Compound, Space group, Case, Theory, Remark, Result
Mn on B's site in free-standing monolayer h-BN, -, -, dielectric-dependent range-separated hybrid r2SCAN, such values missed their lab check, charge-state transition level (+/0) referenced to the VBM 1.78 eV; charge-state transition energy E(+1/0) on the absolute vacuum scale -6.06 eV; charge-state transition level (0/-) referenced to the VBM 4.53 eV; charge-state transition energy E(0/-1) on the absolute vacuum scale -3.32 eV
single CH₄ molecule on free-standing graphene with a 6-atom ring vacancy, -, -, RPBE-D3(0) on r2SCAN+rVV10 geometries, r2SCAN+rVV10 missed its lab check on the few such cases measured; the molecule can also react with the sheet, physical adsorption energy (negative = energetically favorable) -0.131 eV
a-In–Ga–Zn–O with cation ratio In:Ga:Zn = 2:1:1, -, "In atom (bonded to 4 O and 1 H; to 5 O without the defect; 1.86 Å from the defect) at an O vacancy holding two H (charge 0; as two H on metals; the missing O was bonded to 1 In, 2 Ga and 1 Zn; nearest metals Ga at 1.7 Å, Zn at 1.8 Å, In at 2.2 Å, Ga at 3.1 Å and In at 3.7 Å)", r²SCAN, not checked against measurements; a learned potential made the glass; with the core hole its sign may differ, initial-state In 1s core-level shift (CLS) from the mean In binding energy in the defect-free film 0.04 eV; initial-state In 1s core-level binding energy shift relative to the same atom in the defect-free structure -0.17 eV
non-crystalline Ga-Zn oxide of metal composition Ga:Zn = 1:1, -, "O atom (bonded to 2 Ga and 2 Zn; 3.89 Å from the defect) at interstitial H (charge -1; as a hydroxyl; nearest metals Zn at 2.4 Å, Zn at 2.5 Å, Ga at 2.6 Å, Ga at 2.7 Å and Zn at 2.7 Å)", HSE06 on r2SCAN geometries, such values missed their lab check; a learned potential made the glass; metals trap two of the electrons; includes a lasting rearrangement of the glass, ¹⁷O quadrupolar coupling constant C_Q 2.47 MHz
"mixed H/Br-terminated Ge(110), made from the one-H-per-top-Ge-atom surface by replacing 6.6 H per nm² with Br", -, "removal of one surface atom as GeBr(g), simulation cell with a 1.36 nm² cross-section parallel to the surface", HSE06//r2SCAN+rVV10, not checked against measurements; an upper bound, "minimum removal energy over the sites sampled, any ligands coming from the surface 3.59 eV"
m-HfO₂(-111) fluorinated to 18.3 F per nm², -, "reaction Hf* + 4 F* + 2 Sn(acac)2(g) → Hf vacancy + HfF2(acac)2(g) + 2 SnF(acac)(g) at a top Hf atom (originally bonded to 6 F; already out on the surface, 6.3 Å from its lattice site), restructured surface, 1.31 nm² supercell", RPBE//r2SCAN+rVV10, "r2SCAN+rVV10 missed its lab check on which materials etch; the surface has many rebuilt forms, and lower ones may exist; the surface is metastable, as it has a lower form", net reaction energy per atom removed -0.05 eV
amorphous SiO2 with 4.1 OH per nm², -, "band of the bend of OH bonded to Si (mixed with the motion of the slab's own bonds; the 3rd highest in wavenumber of 3 such; one mode per cell) at the reacting site before the step O-H* + O-MoOCl3* → (O)2MoOCl2* + HCl (earlier: MoOCl4 binds at O-H and loses Cl as HCl), 1.5 nm² cell", rev-vdW-DF2, "such values missed their lab check in r2SCAN+rVV10; one small patch, and a learned potential made the glass", vibrational frequency in the harmonic approximation 825 cm^-1
the reaction Pt(CH3)3(Cp)* → Pt(cyclo[CCHCHCHCH])(CH3)3* + H* on Si-terminated PtSi(011) (axes b < a < c) precovered with 5.7 I per nm², -, 1.58 nm² cell, rev-vdW-DF2, "this method missed its lab check on clean surfaces' barriers; the layer rearranges into a higher form than its reference, and a lower one may exist", TS energy vs. gas-phase reactant 1.44 eV
monoclinic ZrO₂, "P2₁/c, no. 14", "nearest-neighbor Va_O–Al_Zr pair, charge 0, spin 1/2, on the O site with 3 Zr at a mean 2.09 Å, about C1 symmetry, nucleus: Zr with 7 O at 2.07 to 2.29 Å, 3.4 Å from the atom with the most spin", PBEsol on HSE06 geometries, "hardly checked against measurements for such a metal; much of the isotropic part may be the PAW potential's error; the isotropic part is numerically unsure by about 3 MHz; the orbital term is left out, and may be large; the isotropic part lacks core polarization", ⁹¹Zr Fermi contact term A_iso -10.2 MHz
reconstructed bare β-Si₃N₄(0001), -, "one impact of a neutral 5 eV H atom, incident along the normal, aimed at a point 0.1 Å from the highest Si atom, on a line that passes 0.10 Å from Si 0.6 Å below the top and 1.66 Å from N at the top, slab at 0 K, at the moment of the greatest force on the projectile", HSE06 on r2SCAN geometries, "not checked against measurements; one trajectory, not a mean", potential energy change ΔE_pot from the resting slab and far-off projectile 5.11 eV
non-crystalline In-Zn oxide of metal composition In:Zn = 1:1, -, "Zn atom (neighbours O at 1.87 and 1.91 Å; H at 1.66 Å; nearest metal Zn at 2.78 Å; 1.66 Å from the defect) at an O vacancy holding one H (charge 0; as H on metal; the missing O was bonded to 1 In and 2 Zn; nearest metals Zn at 1.8 Å, Zn at 1.9 Å, In at 2.7 Å, Zn at 3.2 Å and Zn at 3.7 Å)", LAK on r2SCAN geometries, a learned potential made the glass; this form is never the stable one in HSE06, s-like net spin within the atom's PAW radius -0.003 electrons; p-electron spin moment of the atom within its PAW sphere 0.010 electrons; atomic d spin population ρ_d within the PAW radius 0.014 electrons
reaction [As(C₃H₂O₄)(OH)₄]⁻(aq) ⇌ [AsO₂(C₃H₂O₄)(OH)]²⁻(aq) + H₂O + H⁺(aq), -, "ligand, in any protonation state: malonate", PBE0-D3(BJ)/SMD//B3LYP-D4 with no outer waters and a literature proton hydration energy, the same calculation in ωB97M-V/SMD missed its lab check; the method's mean absolute error on like measurements is 4.1 log units, acid dissociation constant (pKa) at 25 °C 7.8
Mg in place of Ti at the coincidence-lattice heterointerface of C54 TiSi₂(001) and Si-terminated 3C-SiC(111), -, "1 solute atom/0.59 nm², supercell matching 3:7 surface cells, rotation θ = 10.7°, ε(SiC) = 1.6%, 1%, with a < b < c", GGA-PBEsol, "not checked against measurements; an idealized interface, with no sites tried inside the SiC", "minimum segregation energy over all sites, relative to a substitutional site in bulk TiSi₂ (negative if bound) -1.20 eV"
SnF₄ surface with (001) orientation, -, "reaction Sn(SCH3)2* + 2 F* → Sn vacancy + SnF2(SCH3)2(g) at a top Sn atom (originally bonded to 6 F), simulation cell with a 1.65 nm² cross-section parallel to the surface", ωB97M-V//r2SCAN+rVV10, not checked against measurements; a state may be metastable, etch product desorption energy 3.92 eV
bare TiN(100) surface, -, "reaction SiH2Cl2 → SiH2Cl* + Cl* (dissociative adsorption), cell cross-section 1.16 nm² parallel to the surface", transition-state theory on rev-vdW-DF2//r2SCAN+rVV10, r2SCAN+rVV10 missed its lab check on barriers; its electronic state is in doubt, log10 of the rate constant in s⁻¹ from the adsorbed state at 100 °C 8.9; log10 of the rate constant in s⁻¹ from the adsorbed state at 200 °C 9.9; log10 of the rate constant in s⁻¹ from the adsorbed state at 300 °C 10.6; log10 of the rate constant in s⁻¹ from the adsorbed state at 400 °C 11.0
N-doped antipolar Pbca HfO₂ (3.12% of anion sites) with charge-compensating vacancies on 1.56% of the O sites, -, "epitaxially constrained to the polar phase's +2% biaxially strained (111) plane, in its own most stable orientation, Hf₃₂O₆₁N₂ cell", HSE06 on r2SCAN+rVV10 geometries, not checked against measurements, energy above the polar Pca2_1 film -6.4 meV per formula unit
hydroxylated β-Ga₂O₃(010) with a terminal-OH coverage of 5.8 per nm² and a bridging-OH coverage of 5.8 per nm², -, "reaction O-H* + GaI3 → O-GaI2* + HI (first ligand exchange), cell cross-section 1.37 nm² parallel to the surface", HSE06-D3(BJ)//r2SCAN+rVV10, not checked against measurements, "adsorption energy before reaction, E(adsorbed) − E(separated) -1.97 eV; reaction energy from separated reactants to separated products -1.15 eV; energy change from separated reactants to products still adsorbed on the surface -1.24 eV; desorption energy of the gas-phase product 0.10 eV"
"Si(111), with one OH on each top Si atom, after replacing 7.8 OH per nm² by Cl", -, 1.15 nm² cell, r2SCAN+rVV10, -, "mean Bader charge of added Cl bonded to 1 Si -0.75 e; d(Cl-Si), mean for added Cl bonded to 1 Si 2.062 Å"
gas-phase dissociative electron attachment e⁻ + Ni(allyl)(hfac) → Ni(hfac) + allyl⁻, -, hfac: hexafluoroacetylacetonato, PBE0-D3(BJ)//ωB97X-D3(BJ), not checked against measurements, thermochemical threshold E_th(0 K) 1.98 eV
ZB GaAs, -, "nearest-neighbor Va_Ga–O_As pair, M_tot = 2 μ_B at q = 0, M_tot = 1 μ_B at q = -1", r²SCAN, such energies were too low in their lab check, "vertical optical emission energy, conduction band to defect, charge 0 before capture 0.81 eV; vertical valence-band-to-defect transition energy, initial charge 0 0.14 eV"
entrance-channel complex of the gas-phase AlH₂Cl + BH₃ → AlH₃ + BH₂Cl exchange reaction, -, 2S+1 = 1, ωB97M-V//ωB97X-D3(BJ), not checked against measurements, relative enthalpy ΔH at 298 K (isolated reactants taken as zero) -156.4 kJ mol⁻¹
γ-InSe (R3m) with Zn on 6.25% of the In sites (1.1×10²¹ cm⁻³), -, "bulk layered crystal, periodic array of neutral dopants, site beside 3 Se and 1 In (in its layer's lower half, along z), at the undoped r2SCAN+rVV10 lattice, site symmetry 3m, no spin-orbit coupling", r2SCAN on r2SCAN+rVV10 geometries, "not checked against measurements; another form is close in energy, and other methods may prefer it", penetration of the Fermi level into the valence band 0.350 eV; CBM position above E_F 1.077 eV
non-crystalline Ga-Zn oxide of metal composition Ga:Zn = 1:5, -, "Zn atom (bonded to 3 O and 1 H; to 4 O without the defect; 1.90 Å from the defect) at an O vacancy holding one H (charge -1; as H on metal; the missing O was bonded to 2 Ga and 1 Zn; nearest metals Ga at 1.6 Å, Zn at 2.0 Å, Ga at 2.9 Å, Zn at 3.0 Å and Zn at 3.3 Å)", LAK on r2SCAN geometries, "such values missed their lab check; a learned potential made the glass; metals trap two of the electrons, and in HSE06 such forms are almost never as stable as charge +1", ⁶⁷Zn quadrupolar coupling constant C_Q 28.4 MHz
orthorhombic Hf0.5Zr0.5O2(100) on amorphous SiO2, -, O atom (bonded to 2 Hf at 1.99 to 2.66 Å and 1 Zr at 2.02 Å; 2.9 Å from the defect's centre; 3.1 Å into the orthorhombic Hf0.5Zr0.5O2 from the interface) at an O vacancy (charge 0; 4.5 Å into the orthorhombic Hf0.5Zr0.5O2 from the interface) in a stack, HSE06 ΔSCF, atoms' shifts narrowly missed their lab check; one small model of the interface; the alloy is an ordered stand-in, ΔE_B(O 1s) relative to the mean defect-free o-Hf₀.₅Zr₀.₅O₂ line -0.81 eV